Calculated properties

Formula	Symmetry	System	Theory	Remark	(+2/0) level relative to the valence band maximum [eV]	(+2/0) level's depth below the conduction band minimum [eV]
diamond cubic silicon	Fd-3m	defect pair of Cl at an interstitial site and a Sb substitutional	HSE06	Sb_Si–Cl_i(+2) is lower with its parts further apart	0.63	0.51